Computed values

Within HSE06, a (10-10) slab of hexagonal NiZn2Al6 (P-62m) (thickness t = 17.9 Å) (remark: doubtful: it includes the strain energy of another functional's geometry) is found to have a surface energy γ of 0.9 J/m2.